First-principles data

gaseous Hf(NMe2)3(OH)⁻, doublet, anion of: tris(dimethylamido)(hydroxo)hafnium by ωB97X-D3(BJ) (remark: more diffuse functions might bind the anion more; the ion is at best metastable) → largest N-Hf-O angle 152 degrees